Crystal	System	Method	Electronic DOS in a window of about ±0.2 eV centered on the Fermi energy [states/eV per atom]	Average vF [10⁵ m/s]	Strain energy per atom [meV/atom]	Average in-plane stress (tensile positive) [GPa]
A7 P	-1% biaxial strain in the (0001) plane	r2SCAN+D3(BJ)	0.169	6.661	2.405	-2.440